Simulation summary

| Formula | Space group | Case | Method | Remark | Result |
|---|---|---|---|---|---|
| tetragonal Ti1 Zn1 Zr4 | P4/mmm | (101) facet, film thickness 9.0 Å | r2SCAN meta-GGA | - | D(E) averaged from about 0.2 eV below to about 0.2 eV above E_F 1.335 states/eV per atom |
| triclinic F12 Ni1 Ta2 | P-1 | free-standing 2D crystal, 2L | r2SCAN meta-GGA | - | max. atomic spin moment m_s 1.776 Bohr magnetons |
| monoclinic Ge1 S1 Se1 Sn1 | P21/m | - | r²SCAN+rVV10 | doubtful | electron effective mass 0.22 m0 |
| monoclinic Cd3 Mg3 S1 Se5 | Cm | - | HSE06 hybrid DFT | - | theoretical bandgap 2.70 eV |
| tetragonal Ag3 Al1 Au4 | P4/mmm | (110) facet, film thickness 8.4 Å | r2SCAN meta-GGA | - | mean nearest-neighbor separation 2.762 Å; z_max − z_min of the slab's atomic positions 6.974 Å; shortest interatomic contact 2.612 Å |
| monoclinic Li2 Mg1 S3 Se1 Si1 | Cm | - | HSE06 hybrid DFT | doubtful | m_h* (harmonic average over directions) 1.314 m0 |
| orthorhombic Cu1 Pt1 Sb1 | Cmce | (001) facet, film thickness 6.4 Å | HISS | doubtful | work function 4.78 eV |
| Sr14CaMg | P4/mmm | neutral H interstitial, 32-atom cell | GGA-PBEsol | - | D(E) averaged from about 0.4 eV below to about 0.4 eV above E_F 1.232 states/eV per atom |
| rhombohedral Cd1 In4 S1 Sb4 | R3m | (11-20) facet, film thickness 6.8 Å | r2SCAN meta-GGA | - | mean nearest-neighbor separation 2.724 Å; z_max − z_min of the slab's atomic positions 5.253 Å; shortest interatomic contact 2.443 Å |
| rhombohedral Pb1 Po2 Sn1 | R-3m | - | GGA-PBEsol | - | formation energy -0.19 eV/atom |
| rhombohedral Ba1 Ca1 | R-3m | - | vdW-DF2 | - | D(E) averaged from about 0.4 eV below to about 0.4 eV above E_F 1.559 states/eV per atom |
| monoclinic K1 Se4 Sn2 | Cm | - | GGA-PBEsol | - | formation energy -0.57 eV/atom |